Calculated properties

Within RPA, on RPBE's structures, the (010) surface of Lu2Ni2Hg (Cmmm) (sites: 1) is found to have an E_ads(Cl) from the RPA of -2.57 eV, a RPA adsorption energy of OH of -1.92 eV and an adsorption energy difference (Cl minus OH) in the random phase approximation of -0.65 eV.
the Ti2CN (10-14) surface (R-3m) (sites: 1) was studied in RPA, on RPBE's structures, where its E_ads(Cl) from the RPA equals -0.94 eV.